At the MACE-MPA-0 (machine-learned potential) level, orthorhombic InGaGe2O7 (Imma) shows a formation energy from the elements of -1.73 eV/atom.
At the HSEsol level, ScGe2 (Cmcm) shows a N(E) within ~0.2 eV of EF of 0.320 states/eV per atom.
At the MACE-MPA-0 (machine-learned potential) level, rhombohedral Ti2ZrMo2 intermetallic (R-3m) shows a bulk modulus K of 146 GPa.
At the r2SCAN+D3(BJ) level, Hg2Te2Se3S (Cm) (-0.75% biaxial strain in the (001) plane) shows a maximum first-shell Se–neighbour separation r_max of 2.799 Å and a relative change in the (001) interplanar spacing of 0.364 %.
According to TASK, tetragonal BaMgSiSn2 (I-4m2) (at the lattice parameters of BaMgGaSn2) has a N(E) within ~0.2 eV of EF of 0.215 states/eV per atom.
At the GGA-PBEsol level, trigonal RaCaPd2O6 (radium calcium palladium oxide) (P3m1) shows a mean atomic volume of 14.8 Å³ per atom.
At the r²SCAN level, Zr2VTiSi4 (Pm) shows a mean distance between the vanadium site and the 7 closest atoms of 2.636 Å.
At the PET-MAD-S 1.6 (machine-learned potential) level, tetragonal Ti2Al3 intermetallic (P4/m) (remark: without LO-TO splitting) shows a highest Γ-point phonon frequency of 338 cm^-1.
According to HSE, In3P2Sb (Cm) has a formation energy from the elements of -0.25 eV/atom.
At the GGA-PBEsol level, tetragonal Cu2ZnPbS4 (copper zinc lead sulfide) (I-42m) shows a N(E) within ~0.2 eV of EF of 0.286 states/eV per atom, a Voigt–Reuss–Hill shear modulus of 24.58 GPa, a polycrystalline Young's modulus (Hill) of 66.30 GPa, a C11 of 93.28 GPa, a C12 of 61.82 GPa and a C13 of 63.61 GPa.
At the HSE level, tetragonal ZnSc2SnN4 (zinc scandium tin nitride) (I-4) shows a calculated electronic band gap of 3.36 eV.
At the r²SCAN level, monoclinic silica (P2_1) (under an applied pressure of 4 GPa) shows a lowest zone-centre optic mode frequency (negative when imaginary) of 57.62 cm^-1, a mean clamped-ion dielectric constant of 2.320 and a polarization-averaged long-wavelength refractive index of 1.523. Experiment gives SiO2 (amorphous, fused silica) at ambient pressure a refractive index of 1.459 (fiber). Experiment gives SiO2 (α-quartz, P3121) at ambient pressure an electronic permittivity of 2.4.
According to PET-OMAD-S (machine-learned potential), tetragonal HfIr2In intermetallic (I4/mmm) has a Voigt–Reuss–Hill shear modulus of 98.16 GPa, a polycrystalline Young's modulus (Hill) of 254.9 GPa, a C11 of 301.4 GPa, a C12 of 150.5 GPa, a C13 of 169.7 GPa and a C33 of 316.5 GPa.
According to PET-OMat-S (machine-learned potential), trigonal BaLaCu2Ge2 (barium lanthanum copper germanide) (P-3m1) has a lowest zone-centre optic mode frequency (negative when imaginary) of 55.24 cm^-1.
According to HSEsol, monoclinic Mg2CdO3 (magnesium cadmium oxide) (C2/c) has a calculated electronic band gap of 3.02 eV.
At the AM05 level, tetragonal Ni5GeSi (P4/mmm) shows a formation energy from the elements of -0.42 eV/atom.